Computed values

Formula & Symmetry & Functional & Enthalpy of formation [eV atom⁻¹] \\
\hline
Hf-Pt-Ni-Ga compound HfPtNiGa & P-6m2 & HSE06 hybrid DFT & -0.90 \\